Within harmonic transition-state theory on RPBE//rev-vdW-DF2, the reaction Pt(CH3)2(CO)2* → Pt(CH2)(CH3)(CO)2* + H* on Si-terminated PtSi(011) (axes b < a < c) precovered with 3.8 N(CH3)2 per nm² (periodic surface cell of 1.58 square nanometres) (remark: may be too fast, as any rise to the separated fragments isn't counted; the reactant is unbound in this method, so this means little) is found to have a log10 of the forward rate constant in s⁻¹ (200 °C) of 2.6, a log10 of the forward rate constant in s⁻¹ (300 °C) of 4.4 and a log10 of the forward rate constant in s⁻¹ (400 °C) of 5.7.
Within LAK on r2SCAN geometries, a Ga atom (bonded to 5 O; 3.07 Å from the defect) at an O vacancy (charge 0; the missing O was bonded to 3 Ga; nearest metals Ga at 1.5 Å, Ga at 1.6 Å, Ga at 2.8 Å, Ga at 3.1 Å and Ga at 3.7 Å) in gallium zinc oxide (amorphous, 5 Ga per 1 Zn) (remark: such values missed their lab check; a learned potential made the glass) is found to have a quadrupole coupling C_Q of ⁷¹Ga of 12.4 MHz.
In$_{\mathrm{i}}$ migration in hexagonal niobium boride NbB$_2$ (P6/mmm, no. 191) was studied in RPBE on r2SCAN geometries (remark: not checked against measurements), where its migration barrier (within the (001) plane) equals 2.35 eV, its upper bound on the migration barrier (in all three dimensions) equals 4.55 eV, its solution energy at the highest saddle (against bulk In) equals 14.38 eV, its energy of the true interstitial above the lowest form, where it takes a host atom's site equals 1.74 eV and its migration barrier as a true interstitial, never resting on a host atom's site equals 2.80 eV.
Within r2SCAN+rVV10, Au_6 cluster on monolayer MoSe$_2$ (unreacted with the surface) (remark: this method missed its lab check; the flat form isn't level) is found to have an energy of the heaped or upright form less the flat-lying form of 0.00 eV.
[GeCl$_2$(OH)$_2$]2− in water (seesaw-shaped, spin multiplicity 1) was studied in ωB97M-V/SMD//B3LYP-D4 with no outer waters, where its HOMO energy equals -7.761 eV, its LUMO energy (may be a diffuse state) equals 1.117 eV, its continuum solvation energy equals -771.3 kJ/mol and its dipole moment (about the center of mass) equals 2.13 D.
Co at the In position in cubic indium aluminum arsenide InAl$_3$As$_4$ (P-43m, no. 215) (atomically ordered alloy, each species in equilibrium with its pure elemental phase) was studied in DFT-HSE06 (remark: not converged with the cell's size; a hybrid suits this metal reservoir poorly; not checked against measurements), where its formation energy with Fermi level at valence band top (charge 0) equals 1.39 eV.
Within DFT (LDA), anatase-phase TiO$_2$ with 1 Ti replaced by Sc and 1 O replaced by Cl in a cell of 16 formula units (lowest-energy configuration found, zero stress, SG Pm, ideal anatase axes a ≤ b, single-domain, 0 K, strain held fixed) (remark: the same calculation in r2SCAN+rVV10 missed its lab check; the cell is polar, so this may be a frozen ferroelectric's response) is found to have a mean static permittivity of 44.4, a static permittivity along a of 49.5, a static permittivity along b of 58.2 and a static permittivity along c of 25.5.
Within optB88-vdW//rev-vdW-DF2, cyclo[CH(SiH$_3$)CHCHCHCH]* → cyclo[CH(SiH$_2$)CHCHCHCH]* + H* on the Ni/Si-terminated NiSi(010) surface (axes b < a < c) (remark: not checked against measurements) is found to have a reaction energy (each species adsorbed separately) of -0.47 eV.
the Ta(111)/w-Al$_{0.86}$Sc$_{0.14}$N(0001)/Ta(111) capacitor in short circuit (8 cation planes thick, ordered alloy with zigzag chains of the rarer cation, bcc Ta strained to fit the film, abrupt single-domain model, at the interface that the polarization points toward) was studied in r2SCAN+rVV10 (remark: not checked against measurements; an electrode reconstructed), where its distance from the film's outermost cations to the electrode's first plane equals 1.96 Å, its buckling of the electrode's first plane equals 0.03 Å, its Bader charge of the nearer half of the electrode equals -1.20 e/nm², its mean Bader charge of the film's outermost N equals -2.32 e and its greatest height of the film's N beyond its outermost cations equals -0.48 Å.
The H interstitial adjacent to Sn at the Hf position in m-HfO$_2$ (spin state with total moment 1 μB for defect charge -2 and 0 μB for defect charge -3) was studied in DD-r2SCAN (remark: one charge is never the lowest (negative U); the pair isn't bound at some charges; the host also self-traps holes; such values missed their lab check), where its emission width at 0 K (hole capture at charge -3) equals 0.51 eV.
Within DFT-r2SCAN, an O atom (bonded to 2 Ga and 1 Zn; 2.35 Å from the defect) at an O vacancy holding two H (charge +2; as one H on metal and a hydroxyl; the missing O was bonded to 2 Ga and 1 Zn; nearest metals Zn at 1.7 Å, Ga at 1.8 Å, Ga at 3.1 Å, Ga at 3.3 Å and Ga at 3.3 Å) in gallium zinc oxide (amorphous, 2 Ga per 1 Zn) (remark: not checked against measurements; a learned potential made the glass; includes a lasting rearrangement of the glass; without the cell's charged background, about 0.2 eV higher per unit of positive charge; with the core hole its sign may differ) is found to have an initial-state O 1s binding-energy shift (relative to its element's mean in the defect-free film) of 0.17 eV and an initial-state O 1s binding-energy shift (relative to the same atom without the defect) of 0.13 eV.
the MoF$_6$/β-Si$_3$N$_4$(0001) adsorption system, bare surface (coverage 0.67 per nm², reacted: split into MoF3 (on N) and 3 × F (on Si), 3 Mo-F bonds opened) was studied in rev-vdW-DF2//r2SCAN+rVV10 (remark: not checked against measurements; the surface is metastable, as it has a lower form; other products may be lower), where its reactive adsorption energy from the gas (negative if exothermic) equals -6.67 eV.